Ni<sub>3</sub>AuSe in Pm-3m by r²SCAN → atomic volume 15.8 Å3/atom
CaGaPb in P6<sub>3</sub>/mmc by r²SCAN → atomic volume 26.6 Å3/atom
YScTi<sub>2</sub>V<sub>2</sub>Ir<sub>4</sub> in C222, -3% (001) biaxial strain by r2SCAN+SOC → density of states within about 0.2 eV of the Fermi energy 0.610 states/eV per atom
Cs2PdTe2 in Immm by r²SCAN → computed VBM–CBM gap 1.00 eV
V4O9 in Pnma by TM (remark: doubtful: the average over energy may be far from the value at the Fermi level itself, and can even change the other way) → density of states within about 0.4 eV of the Fermi energy 0.203 states/eV per atom
CsRbMnCl<sub>4</sub>Br<sub>2</sub> in I-4m2, fixed CsKMnCl<sub>4</sub>Br<sub>2</sub> cell by HSE06 → computed VBM–CBM gap 1.47 eV
hexagonal lithium peroxide in P6<sub>3</sub>/mmc, +1.5% [1-100] uniaxial strain, lateral dimensions fixed by PBEsol → electron band mass 0.90 mₑ
Mn5Al in Cmmm by PBEsol → density of states within about 0.2 eV of the Fermi energy 1.097 states/eV per atom, DOS spin polarization near E<sub>F</sub> 48.56 %, G<sub>Hill</sub> 98.70 GPa, Young's modulus (Voigt–Reuss–Hill average) 256.4 GPa, largest on-site spin moment 2.507 μ_B, polycrystalline Poisson's ratio ν (Hill average) 0.299